Calculated properties

Within PET-MAD-S 1.6 (machine-learned potential), Ga4AlP2N2Sb [Imm2] is found to have an energy of formation of -0.34 eV/atom.

Within MACE-MPA-0 (machine-learned potential), tetragonal MoNiGa intermetallic [I4mm, tetragonal] is found to have an energy of formation of -0.14 eV/atom.